Simulation summary

With transition-state theory on RPBE//r²SCAN+rVV10, we obtain for the etch step (*N)3Si(NH2) + HF(g) + NH3(g) → (*N)3SiF + NH3(g) + NH3(g) (HF replacing NH2, with NH3 as the proton's relay) on a-Si3N4 surface model with 4.3 NH2 sites and 4.3 NH sites per nm² (at the Si that starts bonded to N at 1.73, N at 1.73, N at 1.79 and N at 1.79 Å, whose 1.73 Å bond breaks, 1.16 nm² cell) (remark: r2SCAN+rVV10 missed its lab check on barriers; a proton is already shared or passed in the adsorbed state; its edge-sharing tetrahedra may be unusually reactive; one patch of a glass that a learned potential made; one site of one small amorphous model; the surface is metastable, as it has a lower form; this method's largest rise lies between other states) a base-10 logarithm of the first-order rate constant in s⁻¹ for reaction of the adsorbed reactant at 25 °C of -5.0, a base-10 logarithm of the first-order rate constant in s⁻¹ for reaction of the adsorbed reactant at 250 °C of 2.7 and a base-10 logarithm of the first-order rate constant in s⁻¹ for reaction of the adsorbed reactant at 600 °C of 6.8.

Calculations on the reaction O-H* + O-Pd(hfac)* → (O)2Pd* + Hhfac (later ligand exchange; following O-H* + Pd(hfac)2 → O-Pd(hfac)* + Hhfac; the grafted Pd is bonded to one O and one OH of the surface) on amorphous SiO2 with a surface OH density of 4.1 nm⁻² (1.45 nm² cell) with transition-state theory on HSE06-D3(BJ)//r²SCAN+rVV10 with a ωB97M-V cluster correction (remark: r2SCAN+rVV10 missed its lab check on barriers; may be largely strain; one patch of a glass that a learned potential made; the products lie above the transition state) yield a log₁₀ of the barrier-crossing rate constant (s⁻¹) starting from the initial state at 100 °C of -6.0, a log₁₀ of the barrier-crossing rate constant (s⁻¹) starting from the initial state at 200 °C of -2.0, a log₁₀ of the barrier-crossing rate constant (s⁻¹) starting from the initial state at 300 °C of 0.6 and a log₁₀ of the barrier-crossing rate constant (s⁻¹) starting from the initial state at 400 °C of 2.4.